First-principles data

r2SCAN on HSE06 geometries predicts that substitutional mercury in diamond (carbon) (charge 0, spin 1, about C2v symmetry, nucleus: C with 4 C at 1.50 to 1.57 Å, 1.5 Å from the atom with the most spin, mean of 2 alike) (remark: in a test radical the isotropic part was over 25% off the all-electron value) has a ¹³C Fermi contact term a of -7.25 MHz and a ¹³C anisotropic hyperfine parameter b (A∥ = a + 2b) of 0.78 MHz.
DD-PBE0 on HSE06 geometries predicts that a platinum-on-silicon substitution in 4H-silicon carbide (4H polytype, charge 0, spin 1, on the hexagonal site of Si, about Cs symmetry, nucleus: C with 4 Si at 1.88 to 1.89 Å, 4.75 Å from the atom with the most spin, mean of 2 alike) (remark: the ground state is unsure) has a ¹³C Fermi contact term a of 6.55 MHz, a ¹³C anisotropic hyperfine parameter b (A∥ = a + 2b) of 1.10 MHz and a Voronoi atomic spin population ρ of 0.020 electrons.